1. tetragonal GaZn2Ir4Mg [No. 123], lead at the gallium position (Pb_Ga), substituted fraction x = 1/4: HSE06 (remark: doubtful: it includes the strain energy of another functional's geometry) substitutional energy 2.16 eV
2. tetragonal Al10Cu2MoW3 [No. 123], lead at the aluminum position (Pb_Al) (next to 6 Al, 2 Cu, 1 Mo and 3 W), substituted fraction x = 1/20: r2SCAN substitutional energy 2.76 eV
3. triclinic Sc6P2Te3S [No. 2], arsenic at the phosphorus position (As_P), substituted fraction x = 1/6: LDA (remark: doubtful: it includes the strain energy of another functional's geometry) substitutional energy 0.40 eV
4. trigonal Pt2Hf2S3Se5 [No. 156], zirconium at the hafnium position (Zr_Hf) (site 2 of 2), substituted fraction x = 1/8: vdW-DF-C09 (remark: doubtful: it includes the strain energy of another functional's geometry) substitutional energy -0.07 eV